First-principles data

- Ba$_4$OSb$_2$ in I4mm: r²SCAN+rVV10 Ba–O nearest-neighbor distance 2.63 Å, Ba–Sb nearest-neighbor distance 3.41 Å